DFT results

Crystal; Case; Method; Remark; ¹¹⁹Sn isotropic hyperfine parameter [MHz]; Anisotropic part (A∥ − a)/2 of the ¹¹⁹Sn hyperfine interaction [MHz]
rutile SnO2; In–F complex (In_{Sn}–F_{O}), charge +1, spin 1/2, about Cs symmetry, nucleus: Sn with 6 O at 2.00 to 2.17 Å, 2.17 Å from the atom with the most spin; r2SCAN on HSE06 geometries; the isotropic part lacks core polarization; 123; 4.18